Computed values

At the DFT-PBEsol level, GeSb2Te4 (R-3m, no. 166) shows an E_f of -0.02 eV atom⁻¹. Experiment gives it a formation enthalpy of -79.14 kJ/mol (layered tetradymite-like, 298 K, silver-saturated, extrapolated from 455-505 K, EMF of galvanic cells).
At the PBE+D3 level, a Br_i^× center in GaSBr (Pmmn, no. 59) (24-atom supercell, referenced to the pure elements) (remark: doubtful: it includes the strain energy of another functional's geometry) shows a formation energy of 1.90 eV.
According to WC, a (0001)-oriented α-quartz SiO2 surface (P3221, no. 154) (thickness t = 9.1 Å) has a VBM depth below vacuum of 8.39 eV. Measurements on SiO2 (amorphous) find an ionisation energy of 9.4 eV.
According to DFT-r2SCAN, a N_O center (next to 1 Cr and 2 Nb) in CrNbO4 (I-4m2, no. 119) (doped with 5% nitrogen) has a N(E) within ~0.4 eV of EF of 0.236 states/eV per atom, a degree of spin polarisation around EF of 99.99 %, a total spin magnetic moment of the cell of 14 μB and a max. atomic spin moment ms of 2.725 μB.
According to DFT-PBEsol, the (001) surface of Ta2VC3 (Immm) (9.2 Å film) has a work function of 4.00 eV.
According to PBE+D4, a (110)-oriented rocksalt InN surface (Fm-3m, no. 225) (thickness t = 6.6 Å) has a work function of 4.51 eV.
According to DFT (LDA), a (110)-oriented YAl2N3 surface (Cmc21, no. 36) (thickness t = 15.0 Å) has a CBM depth below vacuum of 1.87 eV.
According to DFT-r2SCAN, Al7BSb4As4 (Pm, no. 6) has a calculated density of 4.102 g/cm³, an average distance from each atom to its closest neighbor of 2.447 angstrom, a lattice constant a of 7.150 angstrom, a cell parameter along the b axis of 4.127 angstrom, a unit-cell parameter c of 13.73 angstrom and an angle β between the conventional lattice vectors a and c of 99.77 °.
At the DFT-r2SCAN level, Bi substituting for Te in NiAs-type MgTe (P63/mmc) (1 in 24) shows a total spin magnetic moment of the cell of 1 μB and a max. atomic spin moment ms of 0.208 μB.
At the DFT (LDA) level, a neutral H interstitial in CdHgI4 (P-4m2) (24-atom cell) shows a computed widest DOS gap near the Fermi level EF of 1.180 eV and a computed gap between the highest occupied and lowest unoccupied levels of 0.000 eV.
According to PBE+D3(BJ), a neutral Zr-on-Ti antisite in ZrTiSe2Te2 (P2/m) (under -0.8% of biaxial strain in the (001) plane (on the ordered crystal's own axes), 24-atom cell) has an average outward displacement of the defect's nearest neighbors of 0.093 angstrom and a maximum host-atom displacement of 0.098 angstrom.
At the MACE-MPA-0+D3(BJ) (machine-learned potential) level, Mg3ZnO4 (Pm-3m) shows an E_f of -2.61 eV atom⁻¹.